{"compound": "rhombohedral Ho₃O₆Sc", "space_group": "R-3, no. 148", "method": "r2SCAN", "splitting of the top two valence bands [eV]": 0.00}
{"compound": "Cs3SnTe3", "space_group": "C2/c", "method": "r²SCAN+rVV10", "splitting of the top two valence bands [eV]": 0.00}
{"compound": "monoclinic Br₅ClCs₆", "space_group": "C2/m, no. 12", "method": "r²SCAN+rVV10", "splitting of the top two valence bands [eV]": 0.00}
{"compound": "rhombohedral CH₃O₃PPb", "space_group": "R-3, no. 148", "method": "r²SCAN+rVV10", "splitting of the top two valence bands [eV]": 0.06}
{"compound": "cristobalite-type BPO4", "space_group": "I-4", "method": "r2SCAN", "splitting of the top two valence bands [eV]": 0.00}
{"compound": "monoclinic AlFO₃Te", "space_group": "P2₁/c, no. 14", "method": "r2SCAN", "splitting of the top two valence bands [eV]": 0.00}
{"compound": "C7H8Cl2O4", "space_group": "C2", "method": "r²SCAN+rVV10", "splitting of the top two valence bands [eV]": 0.07}
{"compound": "orthorhombic Au₂BaGeS₄", "space_group": "I222, no. 23", "method": "r²SCAN+rVV10", "splitting of the top two valence bands [eV]": 1.18}
{"compound": "monoclinic Cs₃DySe₆Sm₂", "space_group": "C2/m, no. 12", "method": "r²SCAN+rVV10", "splitting of the top two valence bands [eV]": 0.00}
{"compound": "Ba3SiSe5", "space_group": "Pnma", "method": "r²SCAN+rVV10", "splitting of the top two valence bands [eV]": 0.00}
{"compound": "C7H9NO", "space_group": "P21/c", "method": "r²SCAN+rVV10", "splitting of the top two valence bands [eV]": 0.00}
{"compound": "rhombohedral BaO₆OsRb₂", "space_group": "R-3, no. 148", "method": "r2SCAN", "splitting of the top two valence bands [eV]": 0.00}